NiICl in I4/m by r2SCAN+rVV10 => formation energy per atom -0.68 eV per atom
Cu2BaGeP3 in P4_2/mmc by DFT-r2SCAN => formation energy per atom -0.47 eV per atom
Mn4MgTe5 in P6_3/mmc by r2SCAN+rVV10 => formation energy per atom -0.64 eV per atom
Au8ZrMg7 in Pm-3m by DFT-r2SCAN => formation energy per atom -0.60 eV per atom
Ba3H4Cl in R3 by r2SCAN+rVV10 => formation energy per atom -1.07 eV per atom
ScCsFr2Cl6 in P2_1/c by r2SCAN+rVV10 => formation energy per atom -2.43 eV per atom
Ac3YTe6 in R-3c by r2SCAN+rVV10 => formation energy per atom -1.81 eV per atom
titanium trichloride (TiCl3) in P-1 by r2SCAN+rVV10 => formation energy per atom -1.88 eV per atom [expt.: TiCl3 (phase not stated): formation enthalpy -172.3 kcal/mol (298 K, reduction equilibria)]